- intermediate in the gas-phase ligand metathesis ReF6 + BCl3 → ReClF5 + BCl2F, doublet, with both the old and the new bonds: ωB97X-D3(BJ) distance between the B and F atoms that become bonded in the reaction 1.48 Å, B-F MBO (bond formed on reaction) 0.75